* PdPtAu2Sn6 in P21/c: r²SCAN Pt-site Vzz 11.5 ×10²¹ V/m², (Vxx − Vyy)/Vzz at the Pt site 0.18